{"formula": "triclinic Al2TeSeAt2", "sg": "P-1", "xc": "r2SCAN+D3(BJ)", "formation energy [eV atom⁻¹]": -0.77}
{"formula": "orthorhombic BaO3", "sg": "Aea2", "xc": "PBE0+SOC", "theoretical direct gap Eg,dir [eV]": 5.222, "polycrystalline shear modulus in the Voigt-Reuss-Hill approximation [GPa]": 15.87, "Hill Young's modulus EH [GPa]": 43.00, "Poisson's ratio (Voigt–Reuss–Hill average)": 0.355, "polycrystalline longitudinal elastic wave velocity vl [km s⁻¹]": 3.944, "S-wave velocity of the polycrystalline material [km s⁻¹]": 1.871}